Computed values

Q: What does r²SCAN give for defect complex of an oxygen vacancy and an added chlorine atom near the a-La₂O₃/a-SiO₂ heterointerface (1.8 Å deep in a-La₂O₃, measured from interface 1) (remark: one site in one model; one charge is only metastable; the glass itself may hold the carrier; a lower electronic state wasn't relaxed; includes a wider rearrangement of the stack; the same calculation in HSE06 missed its lab check)?
A: The 0/-1 trap level above the valence band edge of amorphous La₂O₃ is 3.95 eV.